## bare W(100), one impact of a neutral 25 eV He atom, incident along the normal, on a line that passes 1.08 Å from W at the top and 1.44 Å from W 1.5 Å below the top, slab at 0 K, at the moment of the greatest force on the projectile
RPBE on r2SCAN geometries results
remark: not checked against measurements; one trajectory, not a mean
potential energy U, with U = 0 for the slab at rest and the projectile infinitely far away: 18.09 eV

## p(2×2) asymmetric-dimer model of clean Si(100), one impact of a neutral 25 eV Ar atom, normal incidence, aimed 0.1 Å from the topmost Si atom, impact parameters 0.10 Å to top-layer Si and 1.82 Å to Si lying 1.4 Å below the top, slab temperature 0 K, at maximum force on the projectile
RPBE on r2SCAN geometries results
remark: not checked against measurements; one trajectory, not a mean
potential energy U, with U = 0 for the slab at rest and the projectile infinitely far away: 10.27 eV

## clean (111)-oriented platinum surface, one impact of a neutral 14.3 eV Xe atom, target at 0 K, bombarded at 45° to the normal, line of incidence 0.70 and 1.57 Å from two Pt atoms in the top surface plane, when the incident particle experiences the largest force
r2SCAN+rVV10 on r2SCAN geometries results
remark: not checked against measurements; one trajectory, not a mean
potential energy U, with U = 0 for the slab at rest and the projectile infinitely far away: 7.07 eV

## fluorinated monoclinic HfO2(-111) at a coverage of 18.3 F nm⁻², one impact of a neutral 15 eV Ar atom, incident along the normal, aimed at a point 0.1 Å from the middle of the widest gap between the top atoms, on a line that passes 1.73 Å from F 1.0 Å above the top and 1.85 Å from F 0.3 Å above the top, slab at 0 K, at the moment of the greatest force on the projectile
RPBE on r2SCAN geometries results
remark: not checked against measurements; one trajectory, not a mean
potential energy U, with U = 0 for the slab at rest and the projectile infinitely far away: 11.81 eV

## (0001) surface of graphite, one impact of a neutral 14 eV Ar atom, target at 0 K, bombarded at 45° to the normal, line of incidence 1.26 and 0.43 Å from two C atoms in the top surface plane, when the incident particle experiences the largest force
r2SCAN meta-GGA results
remark: not checked against measurements; one trajectory, not a mean
potential energy U, with U = 0 for the slab at rest and the projectile infinitely far away: 4.43 eV

## single layer of MoS2, one impact of a neutral 50 eV Ar atom, incident along the normal, aimed at a point 0.1 Å from the highest atom, which is S, on a line that passes 0.10 Å from S at the top and 1.73 Å from Mo 1.6 Å below the top, slab at 0 K, at the moment of the greatest force on the projectile
r2SCAN+rVV10 on r2SCAN geometries results
remark: not checked against measurements; one trajectory, not a mean
potential energy U, with U = 0 for the slab at rest and the projectile infinitely far away: 23.33 eV